First-principles data

r2SCAN+rVV10 gives HgCdPCl2 (C2/m) a nearest neighbours (P–P) of 2.18 Å, a nearest neighbours (Hg–P) of 2.41 Å and a nearest neighbours (Cd–Cl) of 2.44 Å.

r2SCAN+U predicts that Cl6 Cs1 Na1 Np1 (P-31c) has a site moments (Np) of 2.88 μB.